DFT results

Calculations on the asymmetric 68° grain boundary (1 -3 10)/(1 -1 -6) in Os2Al3-type Ru2Al3 with GGA-PBEsol (remark: not checked against measurements; a lower structure may exist) yield a grain boundary energy (γ_gb) of 1.57 J/m^2. Calculations on initially bare rutile SnO2(110), after adsorbing 1.6 HCl per nm² (1.29 nm² cell) with RPBE//r²SCAN+rVV10 (remark: sensitive to the slab's thickness) yield a modification-induced vacuum level shift, measured against the potential deep inside the slab of 0.03 eV. With r²SCAN-D4//PBE0-D3(BJ), we obtain for the gas-phase reaction Sn(hmds)2 + H2O → Sn(hmds)(OH) + SiMe3(NHSiMe3) (hmds: bis(trimethylsilyl)amido) (remark: not checked against measurements; the reactants first form a complex; the barrier from the reactants' complex may be much higher) a one-step activation enthalpy at 298 K relative to the separated reactants of -31.6 kJ mol⁻¹. With ωB97M-V//ωB97X-D3(BJ), we obtain for gaseous CaI2 (name: calcium diiodide) (remark: not checked against measurements) a vertical ionisation energy (VIE) of 9.30 eV, an adiabatic ionization potential with rearrangement of the cation of 8.55 eV and an adiabatic electron affinity (EA_a) of 1.13 eV. With LAK on r²SCAN geometries, we obtain for an In atom (bonded to 6 O at 2.06 to 2.35 Å) in a-InGaO (In:Ga = 2:1) (quenched sample no. 2, free of defects) (remark: such values missed their lab check, which had only other elements; a learned potential made the glass) a nuclear quadrupole interaction constant C_Q(¹¹⁵In) of 109 MHz. With r²SCAN, we obtain for interstitial H in amorphous Ga-Zn oxide (Ga:Zn = 2:1) (168-atom sample no. 5, Fermi level at the conduction band minimum, against ½H2) (remark: a learned potential made the glass; the activation energy is too high, to judge by measurements) an E_f + E_m (lowest formation energy, long-range migration barrier), q = +1 of 0.69 eV. With RPBE//rev-vdW-DF2, we obtain for the reaction SiH3CH2CHCH2(a) → SiH2CH2CHCH2(a) + H(a) on PtSi(011), Si termination, b < a < c axis convention (remark: the saddle has no imaginary mode on a rigid slab; the barrier may be too low, as DFT didn't follow the whole path) a forward activation barrier from the adsorbed reactant of 0.63 eV and a TS energy vs. gas-phase reactant of -0.17 eV. Calculations on the reaction [C5H13O2Si]* + Ru(tmm)(CO)3 → [C5H13O2Si]Ru(tmm)(CO)2* + CO (Ru(tmm)(CO)3 = tricarbonyl(trimethylenemethane)ruthenium) at a full inhibitor layer of trimethoxy(propyl)silane (bound by Si(nPr)(OMe)3 + H* → SiC5H13O2* + CH4O; 1.6 per nm²), less one molecule per cell, on a-Ta2O5 (4.7 OH/nm²) (slab cell with a surface area of 1.27 nm²) with rev-vdW-DF2//r²SCAN+rVV10 (remark: not checked against measurements; one patch of a glass that a learned potential made; the slab has a lower form) yield a reaction energy with the products still adsorbed, referenced to the separated reactants of 0.82 eV and an energy of the separated products relative to the separated reactants of 1.12 eV. Calculations on the gas-phase reaction GaH2(OtBu) → GaH + tBuOH with transition-state theory on CCSD(T)//PBE0-D3(BJ) (remark: not checked against measurements) yield a log10(k∞/s⁻¹) at 200 °C of -11.8, a log10(k∞/s⁻¹) at 300 °C of -7.4 and a log10(k∞/s⁻¹) at 400 °C of -4.2. With LAK + Boltzmann transport with a constant mean free path, we obtain for YB4 in P4/mbm (r2SCAN structure) (remark: not checked against measurements) a transverse orbital magnetoresistance ratio averaged over three axes for field times mean free path of 100 T nm of 3.8 %, a transverse orbital magnetoresistance ratio averaged over three axes for field times mean free path of 1000 T nm of 110 %, an orbital LMR at B × MFP = 100 T nm (mean of three axes) of 1.7 % and an orbital LMR at B × MFP = 1000 T nm (mean of three axes) of 24 %. Calculations on gaseous TaO(OMe)3 (name: trimethoxooxotantalum) with binary-encounter-Bethe (BEB) theory on Hartree-Fock orbitals with an ωB97M-V threshold (remark: not checked against measurements; Hartree-Fock's electronic state may differ from DFT's) yield a rate coefficient for ionization by electron impact (Maxwell–Boltzmann distribution, k_BT_e = 2 eV) of 1.8e-16 m³/s, a rate coefficient for ionization by electron impact (Maxwell–Boltzmann distribution, k_BT_e = 3 eV) of 1.9e-15 m³/s, a rate coefficient for ionization by electron impact (Maxwell–Boltzmann distribution, k_BT_e = 5 eV) of 1.6e-14 m³/s and a rate coefficient for ionization by electron impact (Maxwell–Boltzmann distribution, k_BT_e = 10 eV) of 9.8e-14 m³/s. With r²SCAN, we obtain for an In atom (bonded to 5 O; 3.83 Å from the defect) at an O vacancy holding one H (charge +1; as H on metal; the missing O was bonded to 1 In and 2 Ga; nearest metals Ga at 1.7 Å, In at 2.2 Å, Ga at 2.8 Å, In at 3.4 Å and Ga at 3.6 Å) in amorphous In-Ga oxide (In:Ga = 1:1) (remark: not checked against measurements; a learned potential made the glass; includes a lasting rearrangement of the glass; without the cell's charged background, about 0.2 eV higher per unit of positive charge; with the core hole its sign may differ) an initial-state ΔBE(In 1s) vs. the In mean in the defect-free film of 0.20 eV and an initial-state ΔBE(In 1s) vs. the same atom without the defect of -0.13 eV. With r²SCAN, we obtain for substitutional Pt on the Zr site at the coherent (111) twin boundary with the mirror plane on the cation layer in ZrN in Fm-3m a Q_Bader(Pt), site nearest the fault plane of -0.23 e, a nearest-neighbour distance of Pt at the site closest to the fault plane of 2.194 Å, a Q_Bader(Pt), far from the fault of -0.15 e, a nearest-neighbor distance of Pt far from the fault of 2.066 Å and a defect relaxation volume away from the fault, in the bulk-like region of 5.2 Å^3. With r²SCAN + T-matrix and Boltzmann transport, we obtain for O on Ge's site in diamond-cubic Ge in Fd-3m (charge -1, 1 unpaired electron, O relaxed off the site, like an interstitial beside a vacancy, no free-carrier scattering, 1e20 defects/cm³) (remark: this method missed its lab check on dopants that give free carriers; leaves out scattering by the defect's spin or reorientation; rough, as an atom is too loosely held to be harmonic) a κ_ph at T = 200 K of 28.7 W m-1 K-1, a κ_ph at T = 400 K of 18.6 W m-1 K-1 and a κ_ph at T = 600 K of 14.1 W m-1 K-1. With r²SCAN+rVV10, we obtain for GeO2/Ge(001) interface with a nearby oxygen vacancy (0.6 Å into the amorphous GeO2 from interface 1, total charge 0, reaction: Ge-Ge + H2O → Ge-OH + H-Ge) (remark: one path at one site in one model; an end point may not be fully relaxed; may include a change elsewhere in the stack; the path dips below its start; not checked against measurements) an IS energy referenced to the separated reactants, neutral site and gas-phase H2O of -0.30 eV. With PBEsol on r²SCAN+rVV10 geometries, we obtain for a slab model of the orthorhombic Pca21 Hf0.5Zr0.5O2 (110) surface (free-standing, 8 cation layers) (c as the polar axis, Hf layers alternating with Zr layers, each surface carrying 1 adsorbed H2O per 37 Å²) (remark: not checked against measurements) an excess energy over the bulk monoclinic (P21/c) polymorph and free H2O molecules at 0 K of 265.6 meV per cation and an energy of the parent bulk crystal relative to the bulk monoclinic (P21/c) phase of 55.8 meV per cation.